Simulation summary

Within r2SCAN+SOC, La3PtPd8 [R-3m] is found to have an enthalpy of formation of -0.8 eV/atom.
Zr2MnRh [Immm] was studied in r2SCAN, where its enthalpy of formation equals -0.4 eV/atom.
ordered SrPdSi$_{0.5}$Ge$_{2.5}$ [Amm2] was studied in PBEsol, where its enthalpy of formation equals -0.6 eV/atom.
Within SG4, the Ba-Pd-Zn compound BaPdZn$_3$ [Pm-3m] is found to have an enthalpy of formation of -0.2 eV/atom.
CaGa$_2$Se$_2$Te$_2$ [Cccm] was studied in PBEsol, where its enthalpy of formation equals -0.8 eV/atom.
ordered Sr$_{0.5}$Ca$_{0.5}$Sn$_{0.5}$Ge$_{0.5}$Se$_2$ [P-1] was studied in r2SCAN+rVV10, where its enthalpy of formation equals -1.3 eV/atom.
Within PBEsol, Al5S6 [C2/m] is found to have an enthalpy of formation of -0.9 eV/atom.
the Ir-Rh-Sn compound IrRhSn$_4$ [P4/mmm] was studied in SCAN, where its enthalpy of formation equals -0.4 eV/atom.